DFT results

diamond (carbon), complex of a substitutional S atom and a substitutional S atom, charge -1, spin 1/2, about Cs symmetry, nucleus: C with 4 C at 1.48 to 1.56 Å, 2.43 Å from the atom with the most spin, mean of 2 alike | HSE06 | ¹³C Fermi contact term a: 33.1 MHz | b(¹³C) (where A∥ = a + 2b): 1.75 MHz | spin-up minus spin-down electron count in the atom's Voronoi cell: 0.014 electrons | s-projected spin magnetization within the atom's PAW sphere: 0.004 electrons | p contribution to the site's PAW-sphere spin magnetisation: 0.003 electrons
4H-silicon carbide, complex of Mg at the Si position and Mg at the Si position, 4H polytype, charge 0, spin 2, on the hexagonal site of Si and the quasi-cubic site of Si, about C1 symmetry, nucleus: C with 3 Si at 1.84 to 1.85 Å and 1 Mg at 2.11 Å, 3.25 Å from the atom with the most spin | PBEsol on HSE06 geometries (remark: a state with opposed spins is lower; the ground state is unsure) | ¹³C Fermi contact term a: 5.84 MHz | b(¹³C) (where A∥ = a + 2b): 4.50 MHz | spin-up minus spin-down electron count in the atom's Voronoi cell: 0.223 electrons